compound  symmetry  case  functional  remark  minimum eigenvalue of ΔPij = Pij(saddle) − ⟨Pij(ground state)⟩, averaged over orientations, P being the elastic dipole tensor (positive for expansion) [eV]  second-largest eigenvalue of the migration dipole tensor P_sad − ⟨Pgs⟩, ground state averaged over its orientations, positive sign for dilation [eV]  ΔP_max, largest principal elastic dipole of the transition state after subtracting the orientation-averaged ground-state dipole (positive for dilatation of the crystal) [eV]
3C-SiC  -  vacancy-assisted diffusion of substitutional Ge on Si sites, path: the lowest for long-range travel, charge -1  r2SCAN meta-GGA  a change of spin could lower the barrier; a rival form or path lies close; not checked against measurements  -10.4  1.3  8.6
rhombohedral LaAlO3  R-3c  Sb migration by the interstitial mechanism, path: the lowest for long-range travel, charge +3  HSE06 hybrid DFT  rough, as the host's stress is far from linear; a rival form or path lies close; an unconfirmed saddle; not checked against measurements  2.2  7.1  13.9
cubic Sc2O3  Ia-3  vacancy-assisted diffusion of substitutional Al on Sc sites, path: the lowest for long-range travel, charge -3  DFT (PBEsol)  a rival form or path lies close; the pair may not be bound; not checked against measurements  -8.0  0.8  8.9
Ni  Fm-3m  Au migration by the vacancy mechanism, path: the lowest for long-range travel, on Ni's site, paired with a vacancy of Ni  RPBE  this method missed its lab check  -1.6  0.5  7.6
alpha-quartz GeO2  P3121  Ni interstitial migration, path: the lowest for long-range travel along one line, charge +2  DFT (PBEsol)  a rival form or path lies close; the supercell may bias an open shell's anisotropy; not checked against measurements  -1.4  -0.9  2.8
AlAs  -  vacancy-assisted diffusion of substitutional Ge on Al sites, path: the lowest for long-range travel, charge -2  r2SCAN meta-GGA  not checked against measurements  -3.4  -1.1  5.4
WC-type TaN  -  vacancy-assisted diffusion of substitutional Mo on Ta sites, path: the lowest for long-range travel within one plane  DFT (PBEsol)  a rival form or path lies close; not checked against measurements  3.1  11.0  17.0
InP  -  Zr interstitial migration, path: the lowest for long-range travel, charge +4  r2SCAN meta-GGA  this method missed its lab check  -4.7  3.7  3.7
MgO  -  vacancy-assisted diffusion of substitutional Cd on Mg sites, path: the lowest for long-range travel, charge -2  r2SCAN meta-GGA  not checked against measurements  -1.2  2.2  15.8
BN  F-43m  Sb migration by the interstitial mechanism, path: the lowest for long-range travel, charge -1  HSE06 hybrid DFT  a rival form or path lies close; not checked against measurements  -11.7  17.7  35.8